Calculated properties

Crystal	Space group	System	Method	Remark	Result
Co2PdPtNi8	C2/m	-	DFT-PBEsol	doubtful: it relaxed to a cell whose proportions differ from the given one's by over 8%	total magnetic moment per atom 0.80 μ_B/atom
In4SeS5	Cm	-	rVV10	-	hole eff. mass (directional harmonic avg.) 0.691 m_0; maximum zone-centre phonon frequency ω_max of the modelled cell 293.3 cm-1; mixing enthalpy with respect to Cm In2S3 and Cm In2Se3 3.694 meV per atom
Na2SrSe2	P-3m1	-	AFQMC	-	atomization energy per atom 3.476 eV atom⁻¹
Hf2S	P63/mmc	uniaxial strain ∥ [11-20]: +2.4%	DFT-HSE06	-	calculated E_gap 0.00 eV
GaAl2P3	P3m1	-	PET-MAD-S 1.6+D3(BJ) (machine-learned potential)	-	volume per atom 20.1 A^3/atom
Hg3As2Br2	P-1	-	r2SCAN+D3(BJ)-ATM+SOC	-	formation energy from the elements -0.36 eV atom⁻¹
PtIrSi	P4/nmm	using the PtNiSi cell parameters	optB86b-vdW	-	near-Fermi-level density of states (DOS, window half-width ≈ 0.2 eV) 0.430 states/eV per atom
NaBGeO4	I-4	-	HLE17	doubtful	hole eff. mass (directional harmonic avg.) 3.463 m_0
VNi2Ag	P4/mmm	-	DFT-PBEsol	-	volume per atom 12.5 A^3/atom
As	P-3m1	-	DFT (LDA)	doubtful: it relaxed to a cell whose proportions differ from the given one's by over 8%	near-Fermi-level density of states (DOS, window half-width ≈ 0.4 eV) 0.187 states/eV per atom; maximum zone-centre phonon frequency ω_max of the modelled cell 287.2 cm-1
LuBi3O4Br4	I4mm	-	r2SCAN+D3(BJ)	-	formation energy from the elements -1.83 eV atom⁻¹
Pb2Zn3CdO6	C2	-	SevenNet-l3i5 (machine-learned potential)	-	formation energy from the elements -1.10 eV atom⁻¹